monoclinic Nb₂TaLiO₈ (Cm); SCAN+rVV10; E_mix (ref. LiNb₃O₈ and LiTa₃O₈, both Cm) 6.896 meV/atom